DFT results

| Compound | Symmetry | Method | Remark | Largest local moment [Bohr magnetons] | μ0M [T] | Unsigned degree of spin polarisation at EF [%] | min(E_non-FM) − EFM [meV per magnetic atom] |
|---|---|---|---|---|---|---|---|
| NdMnNiGe2 | P42/mmc | r2SCAN | 4f moments left out | 3.55 | 0.00 | 0.0 | -63 |